* orthorhombic PtSi [Pnma], +2% uniaxial strain along [001], other dimensions held: r2SCAN+SOC theoretical bandgap energy 0.00 eV [experiment: unstrained PtSi (B31, Pnma): band gap 0 eV (a metal, no gap)]
* Pd₇Cd [Fm3̄m]: r2SCAN+SOC theoretical bandgap energy 0.00 eV
* FrBaF₃ [Pm3̄m]: HSE06 theoretical bandgap energy 6.86 eV
* Cs₅AgCl₄ [I4/mmm], -1.6% [001] uniaxial strain: r2SCAN+SOC theoretical bandgap energy 1.66 eV
* TiWGe₂Si₂ [F222]: BEEF-vdW theoretical bandgap energy 0.00 eV
* CaTlI₃ [P2₁/m]: DD-RSH-CAM theoretical bandgap energy 4.68 eV
* Na₂TlInBr₄ [P2/m]: mTASK theoretical bandgap energy 4.31 eV
* Ca₂CdBi₂ [Cmc2₁], in the Sr₂CdBi₂ lattice: PBEsol theoretical bandgap energy 0.00 eV
* Mg₂AlSn [I4/mmm]: HSE06 theoretical bandgap energy 0.00 eV
* Ga₂O₃ (gallium sesquioxide) [Pnma]: B3LYP+SOC theoretical bandgap energy 3.67 eV [experiment: Ga2O3 (monoclinic, C2/m): band gap 4.9 eV]
* Mo6RhAl [Pm-3]: HSE06 theoretical bandgap energy 0.00 eV
* CsZnP [P6₃/mmc]: r2SCAN theoretical bandgap energy 0.69 eV
* Ca₃AlGa₂Si₂TaO₁₄ [C2]: HSE06 theoretical bandgap energy 6.05 eV
* TiPtS₃Se [P3m1], under biaxial strain of +1.6% in the (0001) plane, other dimensions fixed: HISS+SOC theoretical bandgap energy 0.82 eV
* Ge₃SeS₅ [P3m1], in the Pt₃SeS₅ lattice: r2SCAN+D3(BJ) theoretical bandgap energy 0.00 eV
* MgZn6Se6Te [R3m], on the lattice of MgCd6Se6Te: HISS theoretical bandgap energy 1.23 eV